Simulation summary

At the GW (G₀W₀@r²SCAN) level, the (110) surface of Pb3SnSe4 in P4/mmm (6.1 Å film) shows a calculated band gap of 2.08 eV.